DFT-PBE predicts that the (1 0 0) facet of IrRh5 intermetallic (C2/m) (19.9 Å slab) has a DOS within ~0.2 eV of E_F of 1.422 states/eV per atom.
DFT (r2SCAN) predicts that titanium(11-20) (P6/mmm) (4.6 Å slab) has a DOS within ~0.2 eV of E_F of 2.285 states/eV per atom.
vdW-DF-C09 predicts that BaZrTe6 (barium zirconium telluride) (Amm2) has a DOS within ~0.2 eV of E_F of 0.401 states/eV per atom.
DFT-PBEsol gives the (1 1 0) facet of Fe3Co2Ni intermetallic (P4/mmm) (6.0 Å slab) a DOS within ~0.2 eV of E_F of 0.792 states/eV per atom, a spin polarisation of the electronic states near the Fermi level of -50.91 % and a highest spin moment of any atom of 2.869 Bohr magnetons.
r2SCAN+rVV10 predicts that bcc potassium metal(0 0 1) (10.4 Å slab) (remark: doubtful: the k-mesh, or the interpolation on it, may be too coarse) has a DOS within ~0.2 eV of E_F of 1.029 states/eV per atom.
r2SCAN+D3(BJ)+SOC predicts that a film, in (100) orientation, of Na3Sn intermetallic (ca. 10 Å thick) has a DOS within ~0.2 eV of E_F of 0.537 states/eV per atom.
DFT (LDA) gives body-centered cubic wolfram(1 1 1) (10.1 Å slab) a DOS within ~0.2 eV of E_F of 0.586 states/eV per atom.
PBE+D3(BJ) predicts that a 2D slab of VSnSe4 (vanadium tin selenide) (P2/m) (1L) has a DOS within ~0.2 eV of E_F of 0.495 states/eV per atom and a spin polarisation of the electronic states near the Fermi level of 65.59 %.